Simulation summary

C_O in monoclinic HfO2 (oxygen site having 4 hafnium neighbours, mean distance 2.20 Å, excess of spin-up over spin-down worth 0 μB at charge 0 and 1 μB at charge -1) was studied in DD-r2SCAN (remark: one charge is never the lowest (negative U); a lower electronic state was found; other motions may carry the capture; one vibration describes it poorly; the host also self-traps holes; from an extrapolated curve; such barriers missed their lab check, and real ones can be far lower), where its Marcus capture barrier (hole capture at charge -1) equals 0.01 eV.
A vacancy of Si next to interstitial O in diamond cubic Si (Fd-3m) (net spin 1 μB at charge +1 and 0 μB at charge 0) was studied in r2SCAN meta-GGA (remark: a lower electronic state was found; other motions may carry the capture; one charge would lose its carrier to a band; from an extrapolated curve; such barriers missed their lab check, and real ones can be far lower), where its Marcus capture barrier (electron capture at charge +1) equals 0.26 eV.